Calculated properties

When the (100) Co4HfAs2 surface [P4_2/mnm, tetragonal] (3.5-Å-thick slab) is calculated with HSE06, the net magnetic moment is 1.0 μB per atom.
When the (0001) Al3Cr surface [P6_3/mmc, hexagonal] (6.8-Å-thick slab) is calculated with PBEsol+SOC, the net magnetic moment is 0.4 μB per atom.
We ran LDA on the (100) Pt7V surface [I4/mmm, tetragonal] (9.7-Å-thick slab) and found that its net magnetic moment is 0.1 μB per atom.
When the (010) CrCoP2 surface [P2_1/m, monoclinic] (6.1-Å-thick slab) is calculated with PBEsol, the net magnetic moment is 0.2 μB per atom.
When the (0001) Co4Fe surface [R-3m, rhombohedral] (4.0-Å-thick slab) is calculated with PBEsol, the net magnetic moment is 2.0 μB per atom.
When the (100) surface of NiCu [Pnma] (3.5 Å film) is calculated with PBEsol, the net magnetic moment is 0.3 μB per atom.
When the (010) VK2Cl3F surface [Immm, orthorhombic] (12.2-Å-thick slab) is calculated with HSE12s (remark: not the ground state), the net magnetic moment is 0.4 μB per atom.
When a (0001) film of Ba2NiF6 (about 9 Å thick (on the ordered crystal's own axes)) is calculated with HISS, the net magnetic moment is 0.2 μB per atom.
When the (11-20) CoSrAsO6 surface [P312, trigonal] (9.7-Å-thick slab) is calculated with HSE06, the net magnetic moment is 0.2 μB per atom.
We ran PBEsol on Mn3Ta2Si [P6_3/mmc, hexagonal] and found that its net magnetic moment is 0.5 μB per atom.
When the (100) Ni2CaO5 surface [Pmmn, orthorhombic] (5.4-Å-thick slab) is calculated with r²SCAN, the net magnetic moment is 0.2 μB per atom.
We ran HISS on the (100) CrNa2KO4 surface [I-42m, tetragonal] (11.5-Å-thick slab) and found that its net magnetic moment is 0.1 μB per atom.
When Co4RuZr [F-43m, cubic] is calculated with r²SCAN, the net magnetic moment is 1.3 μB per atom.
We ran SCAN+rVV10 on the (100) Co5V surface [Cmmm, orthorhombic] (8.7-Å-thick slab) (remark: doubtful) and found that its net magnetic moment is 1.0 μB per atom.
We ran DD-r2SCANH on CmCl3 [P63/m] and found that its net magnetic moment is 1.8 μB per atom.
We ran PBEsol on a (110) slab of VCo (approximately 10 Å thick, with Fe on the outermost Co sites) (remark: doubtful) and found that its net magnetic moment is 0.5 μB per atom.
When the (110) AuURbSe3 surface [Cmcm, orthorhombic] (4.0-Å-thick slab) is calculated with r²SCAN, the net magnetic moment is 0.3 μB per atom.
We ran PBEsol on a (101) film of NbRh (about 11 Å thick, with V for the outermost Nb) and found that its net magnetic moment is 0.3 μB per atom.
We ran HSE06 on the (110) Ag4TiSc surface [P4/mmm, tetragonal] (9.7-Å-thick slab) and found that its net magnetic moment is 0.3 μB per atom.
When the (11-20) IrKF6 surface [R-3m, rhombohedral] (3.8-Å-thick slab) is calculated with HSE06, the net magnetic moment is 0.2 μB per atom.
When the (110) Mn2NbZr surface [Fm-3m, cubic] (6.5-Å-thick slab) is calculated with HSE06, the net magnetic moment is 1.0 μB per atom.
When Ga4NiCo2Ir [R-3m, rhombohedral] is calculated with HISS, the net magnetic moment is 0.3 μB per atom.
When the (101) Ni4Rh surface [I4/mmm, tetragonal] (10.0-Å-thick slab) is calculated with r²SCAN, the net magnetic moment is 0.8 μB per atom.
When TiMnSb [Pnma] is calculated with r²SCAN (remark: doubtful), the net magnetic moment is 0.7 μB per atom.